Simulation summary

Calculations on a 5-atom Co cluster on TiN(111), with a full layer of O in the places of the next N, and H on one O in three with r²SCAN+rVV10 (remark: an idealized termination; this method missed its lab check; reactions weren't searched for, so a lower one may exist) yield a ΔE (surface-bond-breaking vs lowest-energy intact configuration) of -1.54 eV. With r²SCAN+rVV10, we obtain for a 5-atom Re nanocluster on a single-layer 1T-PtSe2 nanosheet (remark: this method missed its lab check; reactions weren't searched for, so a lower one may exist) a ΔE (surface-bond-breaking vs lowest-energy intact configuration) of -6.05 eV. With r²SCAN+rVV10, we obtain for Ru_2 on hydroxylated monoclinic HfO2(-111) (2.3 terminal, 2.3 bridging OH per nm²) (remark: this method missed its lab check; reactions weren't searched for, so a lower one may exist) a ΔE (surface-bond-breaking vs lowest-energy intact configuration) of -0.11 eV. With r²SCAN+rVV10, we obtain for a 2-atom Mn cluster on α-cristobalite SiO2(101) with 2.4 OSiMe3 and 2.4 OH per nm² (remark: this method missed its lab check; reactions weren't searched for, so a lower one may exist) a ΔE (surface-bond-breaking vs lowest-energy intact configuration) of -1.47 eV. Calculations on a cluster of 2 Cu atoms on Si(111) with each top Si atom bonded to one CH3 with r²SCAN+rVV10 (remark: this method missed its lab check; reactions weren't searched for, so a lower one may exist) yield a ΔE (surface-bond-breaking vs lowest-energy intact configuration) of 0.41 eV. Calculations on a 6-atom Re cluster on bare GaN(10-10) with r²SCAN+rVV10 (remark: this method missed its lab check; reactions weren't searched for, so a lower one may exist) yield a ΔE (surface-bond-breaking vs lowest-energy intact configuration) of -0.08 eV.